First-principles data

Compound	Space group	System	Functional	Remark	Result
CH3CH2OH(ad) → CH3CH2O(ad) + H(ad) on Cp/Ru(0001) (Cp precoverage 1.9 × 10¹⁴ cm⁻²)	-	lateral cell area: 1.59 nm²	rev-vdW-DF2	this method missed its lab check on clean surfaces' barriers	activation barrier from the adsorbed reactant 0.52 eV; reverse activation barrier from the separately adsorbed products 1.20 eV
bixbyite diindium trioxide	-	H_i-V_O pair, charge +1, C1 symmetry, local vibrational mode: the 2nd highest of 3	r²SCAN	the H fills the vacancy	harmonic wavenumber 788 cm-1
Re-for-Ta substitution in amorphous TaN	-	site-averaged	PBEsol on r2SCAN geometries	not checked against measurements; a learned potential made the glass	substitution energy (against bulk Re and bulk Ta) 2.37 eV
indium gallium zinc oxide	P2/m	S_O, ordered cation arrangement, O site bonded to 3 In and 1 Zn at 2.12 Å on average, net magnetization 0 μB (q = +4), 1 μB (q = +3)	DD-r2SCAN	it has rearranged away from the named sites; one charge is never the lowest (negative U); an unsure charge correction	mass-weighted displacement ΔQ between the charge states (+4/+3) 5.71 amu^½ Å; largest displacement of an atom between the charge states (+4/+3) 0.50 Å
bare Cu(111)	-	reaction HfCp(NMe2)3 → C11H22HfN3* + H* (by C-H scission; HfCp(NMe2)3 = (cyclopentadienyl)tris(dimethylamido)hafnium) at a full inhibitor layer of pyrrole (bound by pyrrole → C4H4N* + ½ H2; 4.0 per nm²), less one molecule per cell,, 1.48 nm² cell, gas at 10 Pa	transition-state theory on rev-vdW-DF2//r2SCAN+rVV10	not checked against measurements; a product has no bond to the surface, and might desorb; assumes that the H is carried off; with estimated vibrations	log10 of the net rate per site in s⁻¹, ignoring competing reactions (150 °C) 1.5; log10 of the net rate per site in s⁻¹, ignoring competing reactions (250 °C) 0.7; log10 of the net rate per site in s⁻¹, ignoring competing reactions (350 °C) 0.2
amorphous In-Ga-Zn oxide (In:Ga:Zn = 10:1:1)	-	O atom (bonded to 4 In at 2.14 to 2.23 Å), defect-free, quenched sample 4	HSE06 on r2SCAN geometries	such values missed their lab check; a learned potential made the glass	quadrupole coupling C_Q of ¹⁷O 1.47 MHz
amorphous multicomponent oxide with In, Ga and Zn cations in a mole ratio of 5:1:6	-	In atom (bonded to 6 O; 3.09 Å from the defect) at interstitial H (charge +1; as a hydroxyl; nearest metals Zn at 2.2 Å, Zn at 2.5 Å, In at 2.6 Å, In at 2.7 Å and Ga at 2.9 Å)	r²SCAN	such values missed their lab check, which had only other elements; a learned potential made the glass	quadrupole coupling C_Q of ¹¹⁵In -191 MHz; field-gradient asymmetry η 0.74
wurtzite AlN co-doped with Zn (25% of cation sites) and W (8.33% of cation sites)	-	σ = 0, single SQS configuration, Al32Zn12W4N48	r2SCAN+rVV10	the gap is narrow, which makes responses unsure	mean Born effective charge of N (perpendicular to c) -2.54 e; mean Born effective charge of N (along c) -2.72 e
neutral Na atom interacting with a neutral Ca atom in vacuum	-	lowest electronic state found, relative to the separated-atom limit	scalar-relativistic Hartree-Fock	not checked against measurements	interaction energy (0.125 Å apart) 11020.7 eV; interaction energy (0.15 Å apart) 8057.5 eV; interaction energy (0.2 Å apart) 4662.6 eV; interaction energy (0.25 Å apart) 2924.9 eV; interaction energy (0.3 Å apart) 1968.5 eV; interaction energy (0.35 Å apart) 1407.1 eV
N_O defect in a-In-Ga-Zn-O with a cation ratio of In:Ga:Zn = 3:2:1	-	site-averaged	HSE	a learned potential made the glass; not checked against measurements, and a related check on crystals missed; a single hole may be bound too weakly	transition level below conduction band (+1/0) 0.81 eV; transition level below conduction band (0/-1) 0.87 eV; transition level above valence band (+1/0) 1.60 eV; transition level above valence band (0/-1) 1.55 eV
amorphous In-Ga-Zn oxide (In:Ga:Zn = 3:1:1)	-	Zn atom (neighbours O at 1.93, 1.96, 2.02 and 2.12 Å; nearest metal Zn at 3.10 Å; 2.3 Å from the defect) at an O vacancy (charge +2; the missing O was bonded to 2 In and 2 Zn; nearest metals In at 2.0 Å, Zn at 2.3 Å, Zn at 2.3 Å, In at 3.0 Å and Zn at 3.4 Å)	r²SCAN	not checked against measurements; a learned potential made the glass; includes a lasting rearrangement of the glass; without the cell's charged background, about 0.2 eV higher per unit of positive charge; with the core hole its sign may differ	initial-state Zn 1s binding-energy shift (relative to its element's mean in the defect-free film) 0.69 eV; initial-state Zn 1s binding-energy shift (relative to the same atom without the defect) 0.83 eV
Rh (fcc) sigma-7 (321)[-111] symmetric tilt grain boundary with Si solute	-	1 solute atom per 0.81 nm²	r²SCAN	only its sign was checked against measurements; the host has moments that may be an artifact	Rice-Wang change in the work of separation per solute atom (negative if embrittling) (solute at its most stable site on either fracture surface) -0.25 eV; change in the work of separation per area (solute at its most stable site on either fracture surface) -0.05 J/m²
amorphous HfO2/amorphous Al2O3 heterostructure	-	Hf atom (bonded to 1 H at 1.98 Å and 6 O at 2.03 to 2.30 Å; bonded to the added H; 5.7 Å into the amorphous HfO2 from the interface) at interstitial H (charge -1; 4.2 Å into the amorphous HfO2 from the interface) in a stack	PBEsol ΔSCF on HSE06 geometries	atoms' shifts narrowly missed their lab check; one small model of the interface; includes a wider rearrangement of the stack; the frozen core made Hf's shifts 21% too large in test molecules	core-level Hf 4f binding-energy shift (relative to the mean line inside the amorphous HfO2 without the defect) -0.52 eV; initial-state part of the Hf 4f shift (relative to the mean line inside the amorphous HfO2 without the defect) -0.49 eV; final-state (screening) part of the Hf 4f shift (relative to the mean line inside the amorphous HfO2 without the defect) -0.03 eV
Ge2 N2 Sr3	P21/m	structure optimized with r2SCAN, axes chosen so that c > a > b	r2SCAN with spin–orbit coupling + Boltzmann transport with a constant mean free path	the same calculation in r2SCAN missed its lab check; so anisotropic that a polycrystal's value can lie far from the mean; numerically unsure, as it hardly conducts in one direction	apparent carrier density from the size of the mean Hall coefficient at 295 K 2.85 ×10²² cm⁻³
clean AlN(11-20)	-	reaction SiH4(g) → SiH3* + H* (dissociative adsorption; SiH3 goes to the N atom and H to the Al atom) at two bonded surface atoms (bare Al and bare N), 1.07 nm² cell	transition-state theory on rev-vdW-DF2//r2SCAN+rVV10	r2SCAN+rVV10 missed its lab check on barriers	log10 of the rate of crossing the barrier in s⁻¹ (from the gas at 1 Torr, per free site, 1100 °C) 4.1; log10 of the rate of crossing the barrier in s⁻¹ (from the gas at 1 Torr, per free site, 1350 °C) 3.9; log10 of the rate of crossing the barrier in s⁻¹ (from the gas at 1 Torr, per free site, 1600 °C) 3.7; log10 of the rate constant of crossing the barrier in s⁻¹ (from the adsorbed state, 1100 °C) 12.5; log10 of the rate constant of crossing the barrier in s⁻¹ (from the adsorbed state, 1350 °C) 12.5; log10 of the rate constant of crossing the barrier in s⁻¹ (from the adsorbed state, 1600 °C) 12.5
ferroelectric Pca2_1 Hf0.5Zr0.5O2(001) film sandwiched between Mo(110) electrodes under short-circuit conditions	-	8 cation planes thick, ordered alloy, bcc Mo strained to fit the film, abrupt single-domain model, polarization counted from cubic fluorite, polarized from bottom to top, with one O vacancy between cation planes 3 and 4 from the bottom, on a site that is threefold in the bulk, one per 79 Å², neutral cell	r2SCAN+rVV10	not checked against measurements; the defect is spread over several sites; includes a change in the film far from the defect	vacancy formation energy (relative to O2 at 0 K, uncorrected) 6.28 eV
the gas-phase reaction WCl5 + cyclo[CH2SiH2CH2SiH2] → W(CH2SiH2CH2SiH2Cl)Cl4	-	second reactant: a molecular model of a carbosilane ring of two Si; surface modeled: a low-k organosilicate	ωB97M-V//ωB97X-D3(BJ) (ωB97X-V for some structures)	not checked against measurements; strong spin-orbit coupling is left out	activation enthalpy at 298 K (from separated reactants, doublet path) 66.2 kJ/mol
amorphous SiO2 with 4.1 OH groups/nm²	-	C atom (in a molecule with no bond to the surface; bonded to N and 2 C; C-N 1.36 Å, C-C 1.39 to 1.41 Å) of intact adsorbed benzotriazole, coverage 0.69 × 10¹⁴ cm⁻²	HSE06 ΔSCF on r2SCAN+rVV10 geometries	not checked against measurements; one small patch, and a learned potential made the glass; the surface is metastable, as it has a lower form	core-level C 1s binding-energy shift (relative to C bonded to N and 2 C in gaseous benzotriazole, 1.36, 1.39 and 1.41 Å from its heavy neighbours) -0.25 eV
gas-phase dissociative ionization e⁻ + CoCp(CO) → Co(CO)⁺ + Cp + 2 e⁻	-	-	PBE0-D3(BJ)//ωB97X-D3(BJ)	not checked against measurements	thermochemical threshold energy at 0 K 10.63 eV
encounter complex of SiHCl3 and SiH2 preceding the gas-phase insertion that yields SiH2ClSiHCl2	-	spin singlet	PW6B95-D3(BJ)//ωB97X-D3(BJ)	not checked against measurements	enthalpy at 298 K relative to the separated reactants -36.4 kJ/mol
beta-Ga2O3	C2/m	Ge on Ga's site next to a vacancy of Ga, charge -1, spin 1/2, on the Ga site with 4 O at a mean 1.84 Å and the Ga site with 4 O at a mean 1.84 Å, about Cs symmetry, nucleus: Ga with 6 O at 1.91 to 2.12 Å, 2.01 Å from the atom with the most spin	DD-PBE0 on HSE06 geometries	this charge is never the stable one	quadrupole coupling eQVzz/h of ⁶⁹Ga 11.5 MHz; net spin on the atom (in its Voronoi cell) -0.007 electrons
bare W(110)	-	pentakis(dimethylamido)tantalum adsorbed on a full inhibitor layer of acetylacetone (enol) (bound by Hacac → C5H7O2* + ½ H2; 2.7 per nm²), 1.48 nm² cell	r2SCAN+rVV10	-	shortest distance from the molecule's Ta to an inhibitor's H 3.06 Å; height of the precursor's Ta above the undisturbed layer's top heavy atom 3.7 Å; net Bader charge of the adsorbed molecule 0.02 e
β-Si3N4(0001) with 6.0 NH2 and 6.0 NH per nm²	-	band of the symmetric N-C stretch of CH3 bonded to N (mixed with the rock of CH3 bonded to N; 3 modes per cell) at the reacting site after the step N-H* + Hf(NMe2)4 → N-Hf(NMe2)3* + HNMe2, 1.5 nm² cell	rev-vdW-DF2	the product may have lower forms	mean length of the stretching bonds 1.454 Å
Ir_6/β-Mo2N(001) (bare surface)	-	lowest-energy structure found, unreacted with the surface	RPBE	the same calculation in r2SCAN+rVV10 missed its lab check; rests on an intact structure that is metastable against reacting with the surface; the flat form isn't level	binding energy per atom against isolated adatoms (positive if bound) 0.12 eV; energy to detach one atom as an isolated adatom 0.71 eV; energy per atom relative to the bulk metal 0.74 eV; binding energy per atom against free atoms (positive if bound) 5.79 eV; energy to split into adsorbed clusters of 4 and 2 atoms 2.02 eV; energy to split into adsorbed clusters of 3 and 3 atoms 1.36 eV
the second transition state in the aqueous cleavage of the Si-O bond of Si(OH)2F-OSiH3 (a cluster model of SiO2) by acetic acid	-	3 further explicit waters, etchant at 1 mol/L, associative path; at this point: H transfer	ωB97M-V/SMD//B3LYP-D4	-	Si-O Wiberg bond order (bond to the leaving group) 0.45; intrinsic atomic orbital charge on the central Si 1.92 e; intrinsic atomic orbital charge on the leaving O -0.89 e
dissociation of adsorbed Al(CH3CH(CH2)CH3)F2 into adsorbed Al(CH3CH(CH2)CH3)F and F on Al/Co-terminated CoAl(110)	-	-	rev-vdW-DF2	this method missed its lab check	activation barrier from the adsorbed reactant 0.69 eV; energy of the transition state relative to the gas-phase reactant -1.22 eV
a shorted capacitor of polar (Pca21) Hf0.5Zr0.5O2 (001) between W(110) electrodes	-	8 cation planes thick, ordered alloy, bcc W strained to fit the film, abrupt single-domain model, polarization counted from cubic fluorite, with La in place of all the outermost cations and 1/2 O removed for each outermost cation at its top interface, polarized away from the top interface	LDA on r2SCAN+rVV10 geometries	not checked against measurements	shift of the top interface's electron barrier from the stoichiometric interface's 0.57 eV
surface reaction CH3CHCH2_ads → CH3CHCH_ads + H_ads on single-crystal Ni(111)	-	-	r2SCAN+rVV10//rev-vdW-DF2	the same calculation in rev-vdW-DF2 missed its lab check	activation barrier from the adsorbed reactant 0.59 eV; energy of the transition state relative to the gas-phase reactant -0.73 eV
gaseous RhF4	-	name: rhodium tetrafluoride	ωB97X-D3(BJ)	-	Hirshfeld charge on the Rh atom 0.88 e; Hirshfeld charge on each F atom -0.22 e; Hirshfeld spin population on the Rh atom 2.07; Hirshfeld spin population on each F atom 0.23
zirconium(III) nitride	Fm-3m	vacancy-mediated ruthenium diffusion, replacing zirconium, with a zirconium-site vacancy as its partner	optB86b-vdW on r2SCAN geometries	not checked against measurements	solute-vacancy binding energy (positive if they attract) 0.32 eV
rupture of the Si–Cl bond in SiCl2(OH)-Cl on reaction with F⁻ in aqueous medium	-	3 additional explicit water molecules, 1 M etchant, associative pathway, not the lowest path found	r2SCAN-D4/SMD//B3LYP-D4	this method missed its lab check	Gibbs energy barrier at 25 °C (largest rise from the reactants or any minimum reached first) 44.2 kJ/mol
tetragonal (P42/nmc) HfO2 with Al on 6.25% of the cation sites and compensating vacancies on 1.56% of the O sites	-	clamped to the polar phase's (001) plane at +1% biaxial strain, in its own lowest orientation, one quasi-random Hf30Al2O63 cell	DFT-LDA	the same calculation in r2SCAN+rVV10 missed its lab check; the tetragonal cell is distorted, and is tetragonal only on average	mean static permittivity (at fixed strain) 29.1; static permittivity normal to the film (at fixed strain, with its fourfold axis in the film's plane) 33.7; lowest principal static permittivity (at fixed strain) 21.0; middle principal static permittivity (at fixed strain) 32.1; highest principal static permittivity (at fixed strain) 34.2